DFT results

Compound & Symmetry & Case & Method & Remark & Result \\
\hline
O vacancy near the SiO2/Si0.75Ge0.25(001) interface, with Si0.75Ge0.25 strained to Si & - & 5.7 Å into the amorphous SiO2 from interface 1, total charge 0, reaction: Si-Si + H2 → Si-H + H-Si & r²SCAN + transition-state theory with a kT/h prefactor & one path at one site in one model; not checked against measurements & base-10 logarithm of the zero-point-corrected forward rate in s⁻¹ at 125 °C -7.8; base-10 logarithm of the zero-point-corrected forward rate in s⁻¹ at 400 °C 0.9; log10 of the ZPE-corrected reverse rate constant in s⁻¹ at 125 °C -28.7; log10 of the ZPE-corrected reverse rate constant in s⁻¹ at 400 °C -11.5 \\
α-quartz SiO2 & P3221 & Y on Si's site, charge 0, spin 1/2, about C1 symmetry, nucleus: O with 2 Si at 1.60 to 1.61 Å, 2.6 Å from the atom with the most spin & r²SCAN on HSE06 geometries & in a test radical the isotropic part was over 25% off the all-electron value & Fermi contact hyperfine coupling a_iso of ¹⁷O -4.79 MHz; ¹⁷O axial hyperfine parameter b with A∥ = a + 2b -10.8 MHz \\
Ti2/MoS2 monolayer, freestanding, with 1 in 16 top S atoms vacant & - & lowest-energy geometry found, no chemical reaction with the support & r²SCAN+rVV10 & this method missed its lab check; each separated part has a vacancy of its own; rests on an intact structure that is metastable against reacting with the surface; the flat form isn't level & cluster binding energy per atom vs. separated adatoms on the surface (positive = bound) -1.08 eV; reaction energy for cluster(N) → cluster(N−1) + isolated adatom, all adsorbed -2.16 eV \\
diamond cubic Si & Fd-3m & Os interstitial defect, charge -1, spin 1/2, about D2d symmetry, nucleus: Si with 4 Si at 2.35 to 2.38 Å and 1 Os at 2.70 Å, 2.7 Å from the atom with the most spin, mean of 4 alike & DFT-HSE06 & rough, as it's sensitive to the k-mesh; the isotropic part lacks core polarization & A_iso(²⁹Si) 10.2 MHz; anisotropic part b of the silicon-29 hyperfine interaction (where A∥ = a + 2b) 0.32 MHz \\
amorphous In-Ga oxide (In:Ga = 1:1) & - & O atom (bonded to 2 In and 1 Ga; 3.43 Å from the defect) at an O vacancy (charge +2; the missing O was bonded to 4 In; nearest metals In at 2.1 Å, In at 2.2 Å, In at 2.5 Å, In at 2.7 Å and Ga at 3.7 Å) & DFT-r2SCAN & not checked against measurements; a learned potential made the glass; without the cell's charged background, about 0.2 eV higher per unit of positive charge; with the core hole its sign may differ & ΔE_B(O 1s, initial state) with respect to the pristine-film O average -0.13 eV; O 1s binding energy shift without final-state effects, relative to the same atom in the absence of the defect 0.11 eV \\
gas-phase dissociative electron attachment e⁻ + BH(NMe2)2 → BH(NMe2)⁻ + NMe2 & - & - & PBE0-D3(BJ)//ωB97X-D3(BJ) & not checked against measurements & thermochemical threshold at 0 K 4.85 eV \\
monoclinic GaInO4Zn & P2/m & H interstitial defect complexed with a F interstitial defect, Ga and Zn ordered in rows, charge +1, spin 1/2, about C1 symmetry, nucleus: Ga with 5 O at 1.88 to 2.07 Å, 1.91 Å from the atom with the most spin & DFT-HSE06 & a lower, rearranged state exists & nuclear quadrupole coupling constant (NQCC) of gallium-69 13.3 MHz; asymmetry parameter of the electric-field-gradient (EFG) tensor 0.13; net unpaired spin inside the atomic Voronoi polyhedron -0.012 electrons; local s-channel spin population (PAW-sphere projection) -0.006 electrons; integrated p spin density inside the atomic PAW sphere -0.010 electrons \\
amorphous oxide with a metal composition of In:Ga:Zn = 2:1:3 & - & Zn atom (bonded to 5 O; 2.74 Å from the defect) at interstitial H (charge -1; as a hydroxyl; nearest metals In at 2.5 Å, Zn at 2.7 Å, In at 2.8 Å, In at 2.8 Å and In at 3.1 Å) & LAK on r²SCAN geometries & such values missed their lab check; a learned potential made the glass; it may ionize in a larger cell; metals trap two of the electrons, and in HSE06 such forms are almost never as stable as charge +1; includes a lasting rearrangement of the glass & ⁶⁷Zn NQCC (C_Q) 15.1 MHz \\
vapor-phase ligand metathesis of IrF6 with TiCl4 giving IrClF5 and TiCl3F & - & - & r²SCAN-D4//ωB97X-D3(BJ) & not checked against measurements; strong spin-orbit coupling is left out & molar reaction enthalpy Δ_rH at T = 298 K -58.6 kJ/mol \\
aqueous cleavage of the Si-O bond of Si(C(CH3)3)(OH)2-OSiH3 (a cluster model of a low-k film or a silane's monolayer) by OH⁻ & - & 3 added explicit waters, c(etchant) = 1 mol/L, along the associative path & ωB97M-V/SMD//B3LYP-D4 & this method missed its lab check & largest free energy barrier at 25 °C measured from the reactants or any preceding minimum 74.2 kJ/mol; log10 of the pseudo-first-order Eyring rate constant per bond in s⁻¹ at 25 °C and 1 mol/L etchant -0.2; log_10 of the per-bond second-order Eyring rate constant (M⁻¹ s⁻¹) at 25 °C in the dilute limit 2.1 \\
interstitial O atom at the Σ11 (113)[1-10] symmetric tilt boundary of fluorite-structured CoSi2 & - & A = 0.94 nm² per solute & RPBE & not checked against measurements; the fracture surfaces are metastable & effect of solute on work of separation, per solute atom, Rice-Wang (positive = cohesion-enhancing, negative = embrittling), without solute rearrangement to other surface sites 0.49 eV \\
amorphous oxide with a metal composition of In:Ga:Zn = 5:1:6 & - & In atom (neighbours O at 2.09, 2.19, 2.26 and 2.30 Å; nearest metal Zn at 2.90 Å; 1.79 Å from the defect) with the most spin in its sphere at an O vacancy holding one H (charge 0; as H on metal; the missing O was bonded to 2 In and 2 Zn; nearest metals In at 1.8 Å, In at 2.0 Å, In at 2.5 Å, Zn at 2.5 Å and Zn at 2.8 Å) & DFT-r2SCAN & a learned potential made the glass; it may ionize in a larger cell; this form is never the stable one in HSE06 & l = 0 component of the spin population in the atom's PAW augmentation sphere 0.085 electrons; p component of the local spin magnetization in the PAW sphere 0.054 electrons; on-site d spin population (PAW sphere) 0.010 electrons \\